DFT results

According to PET-OMat-S (machine-learned potential), RuPdSi2 in Pmc21 has a bulk modulus of 181 GPa. According to HSE06, RuSbAs in Pmn21 has a volume of 18.7 Å³/atom. At the HSE06 level, TiMnRhGe in F-43m shows a volume of 13.0 Å³/atom. At the HSEsol level, nickel monosilicide (NiSi) in P213 (cell parameters taken from NiGe) shows a computed band gap of 0.00 eV. As measured, unstrained NiSi (Pnma) has a band gap of 0 eV (metallic, no gap).